DFT results

1. Ta2N (P-31m, trigonal), C bound to the N vacancy, energetically most favorable N site: r²SCAN+rVV10 on rescaled r²SCAN geometries (remark: not checked against measurements; the lowest interstitial has a host atom off its site, which may take a high barrier to reach; in the undisturbed crystal it would dissolve less, bind to vacancies more strongly and perhaps move faster) base-10 logarithm of the number of vacancies per host atom needed to bind half of the carbon atoms at 100 °C -30.2, base-10 logarithm of the number of vacancies per host atom needed to bind half of the carbon atoms at 400 °C -16.7, base-10 logarithm of the number of vacancies per host atom needed to bind half of the carbon atoms at 800 °C -10.3
2. HfN (Fm-3m, cubic), C bound to the Hf vacancy: r2SCAN (remark: not checked against measurements) base-10 logarithm of the number of vacancies per host atom needed to bind half of the carbon atoms at 100 °C -8.7, base-10 logarithm of the number of vacancies per host atom needed to bind half of the carbon atoms at 400 °C -4.7, base-10 logarithm of the number of vacancies per host atom needed to bind half of the carbon atoms at 800 °C -2.9
3. TaSi2 (P6_222, hexagonal), C bound to the Si vacancy: r2SCAN (remark: not checked against measurements) base-10 logarithm of the number of vacancies per host atom needed to bind half of the carbon atoms at 100 °C -28.9, base-10 logarithm of the number of vacancies per host atom needed to bind half of the carbon atoms at 400 °C -16.7, base-10 logarithm of the number of vacancies per host atom needed to bind half of the carbon atoms at 800 °C -11.1
4. MoP (P-6m2), C trapped at a vacancy of Mo: r²SCAN+rVV10 on rescaled r²SCAN geometries (remark: not checked against measurements) base-10 logarithm of the number of vacancies per host atom needed to bind half of the carbon atoms at 100 °C -24.2, base-10 logarithm of the number of vacancies per host atom needed to bind half of the carbon atoms at 400 °C -13.5, base-10 logarithm of the number of vacancies per host atom needed to bind half of the carbon atoms at 800 °C -8.5